| formula | symmetry | case | functional | result |
|---|---|---|---|---|
| monoclinic ordered HfS1.5Te0.5 | Pm, monoclinic | isolated sheet, 1 monolayer | rVV10 | cleavage energy 0.34 J m-2 |
| tetragonal Ga1 Mg8 | I4/mmm, tetragonal | - | r²SCAN | formation energy from the elements -0.02 eV per atom |